Formula & Symmetry & System & Theory & Remark & out-of-plane strain ε$_{⊥}$ for the (001) orientation [%] \\
\hline
ordered Hf$_{0.5}$Zr$_{0.5}$O$_{2}$ & P-4m2 & -0.75% biaxial strain in the (001) plane & LDA & - & 0.323 \\
CdZn$_{2}$S$_{3}$ & I-4m2 & -1% biaxial strain in the (001) plane & PBE & - & 1.196 \\
tetragonal Cs2PdI6 & I4/mmm & +0.5% equibiaxial strain in (001) & PBEsol & - & -0.107 \\
CoAgCu$_{6}$ & P4/mmm & -1% biaxial strain in the (001) plane & PBE & doubtful & 1.440 \\
Li3Cr2Zn3 & P4mm & +1% biaxial strain in the (001) plane & PBE & - & -1.472 \\
Na$_{3}$Cu$_{5}$O$_{4}$ & Cm & -2.4% biaxial strain in the (001) plane & PBEsol & doubtful & 2.948 \\
Ag$_{6}$InSn & P4/mmm & -1.5% biaxial strain in the (001) plane & PBE & - & 2.419 \\
Mn$_{3}$Fe$_{2}$Ni$_{5}$ & P4/mmm & +0.75% biaxial strain in the (001) plane & PBE & - & -0.829 \\
tetragonal SZO & I4/mcm & +2.4% biaxial strain in the (001) plane & PBEsol & - & -1.142 \\
Hf$_{2}$PtNiGe$_{2}$ & P-4m2 & -1% biaxial strain in the (001) plane & PBE & - & 1.024 \\
Ba2ZrTiO6 & P4/mmm & -0.75% biaxial strain in the (001) plane & PBE & - & 0.487 \\
Fe$_{2}$Si$_{3}$ & P-4c2 & +1.5% biaxial strain in the (001) plane & PBEsol & - & -1.061 \\
ordered Ba$_{0.5}$Sr$_{0.5}$MoO$_{3}$ & P4/mmm & -2.4% biaxial strain in the (001) plane & PBEsol & - & 1.253 \\
ordered Ba$_{0.5}$Sr$_{0.5}$HfO$_{3}$ & P4/mmm & -1% biaxial strain in the (001) plane & PBEsol & - & 0.462 \\
Hf2N & P42/mnm & +1.5% biaxial strain in the (001) plane & PBEsol & - & -0.752 \\
ordered Mg$_{0.25}$Cd$_{0.5}$Zn$_{0.25}$Se & I-4 & -2.4% biaxial strain in the (001) plane & PBE & - & 3.125 \\